Q: What does RPBE on r²SCAN geometries give for the recoil ejection of Si from the surface of Si(111):F (1 F on each outermost Si) (kick along the outward normal to Si, 4 Si-Si bonds to the surface, 2.36 Å below the highest atom, 1.15 nm² cell at 0 K) (remark: the same calculation in r2SCAN missed its lab check on differences between elements' cohesive energies)?
A: The frozen-atom removal energy (to take neutral Si far away with every atom frozen) is 8.15 eV.

Q: What does r²SCAN+rVV10 on r²SCAN geometries give for the recoil ejection of HfBr from the surface of initially clean amorphous HfO2 in which O is replaced by 2 Br, 2.5 per square nanometre (outward-normal kick to the whole HfBr group incl. shared ligands, 3 Hf-O, 3 Hf-Br and 1 Br-Hf bonds to the surface, Hf 1.62 Å below the highest atom, 1.19 nm² cell, 0 K) (remark: not checked against measurements; a learned potential made the glass)?
A: The frozen-atom removal energy (to take neutral HfBr far away with every atom frozen) is 18.95 eV.

Q: What does RPBE on r²SCAN geometries give for the recoil ejection of S from the surface of initially clean Mo(100) with 5.1 S atoms added per nm² (S recoil perpendicular to and away from the surface, outermost site, 5 S–Mo surface bonds, cell area 0.79 nm², 0 K) (remark: the same calculation in r2SCAN missed its lab check on differences between elements' cohesive energies)?
A: The frozen-atom removal energy (to take neutral S far away with every atom frozen) is 6.18 eV.